formula & symmetry & system & functional & remark & result & expt. \\
\hline
cadmium germanium phosphide (CdGeP$_2$) & R3m, rhombohedral & +3% (0001) biaxial strain, out-of-plane dimension fixed & PET-OMat-S (machine-learned potential) & - & E$_{strained}$ − E$_{unstrained}$ 16.79 meV per atom; mean in-plane normal stress in the tension-positive convention 3.514 GPa & - \\
CdZn$_6$O$_7$ & C2/m, monoclinic & - & HSE & - & computed smallest direct gap 2.265 eV & - \\
Pb2FeNbO6 & P4/mmm & - & GGA-PBEsol & - & enthalpy of formation -1.77 eV per atom & - \\
PtNi$_3$Si$_4$ & Pm, monoclinic & -1.2% isotropic strain within the (010) plane & GGA-PBE & - & mean atomic volume 12.9 Å³ per atom & - \\
Mn$_3$Fe$_3$Ge$_2$ & R$\bar{3}$m, rhombohedral & - & GGA-PBE & doubtful & cell parameter a 4.059 Å; cell parameter along the c axis 19.87 Å; D$_{calc}$ 8.391 g/cm^3; average nearest-neighbor distance 2.468 Å & - \\
D03-ordered triiron aluminide & - & - & LDA & - & D(E) averaged from about 0.2 eV below to about 0.2 eV above E$_F$ 0.892 states/eV per atom; ⟨v$_F$⟩ 2.491 10⁵ m/s; electron spin polarization in an energy window around E$_F$ -47.69 %; maximum spin magnetic moment on a single atom 2.383 μ_B & ordered moment 2.14 μB (for Fe, Fe I site) \\
Hg$_2$Sn$_2$SeTe$_3$ & P4/mmm, tetragonal & - & r²SCAN & doubtful: it includes the strain energy of another functional's geometry & enthalpy of formation -0.18 eV per atom & - \\
CsGe & Cmcm, orthorhombic & - & GGA-PBE & doubtful: it includes the strain energy of another functional's geometry & enthalpy of formation -0.08 eV per atom & - \\
H$_2$CdGeO$_4$ & Pm, monoclinic & -2% isotropic strain within the (001) plane & HSE06@PBE & - & computed smallest direct gap 3.273 eV & - \\
zinc gallium selenide (ZnGa$_2$Se$_4$) & Aem2, orthorhombic & - & GGA-PBEsol & - & D$_{calc}$ 5.226 g/cm^3; average nearest-neighbor distance 2.417 Å; cell parameter a 7.792 Å; b lattice parameter 7.789 Å; cell parameter along the c axis 10.90 Å & ZnGa2Se4 (phase not stated): density 5.21 g/cm³ (structure assignment uncertain) \\
titanium orthosilicate (TiSiO$_4$) & P2, monoclinic & - & MACE-MPA-0 (machine-learned potential) & without LO-TO splitting & ω$_{max}$(Γ) 1044 cm^-1 & - \\
FeTa2VO8 & Imm2 & - & r²SCAN & - & net spin moment 0.25 μB/atom & - \\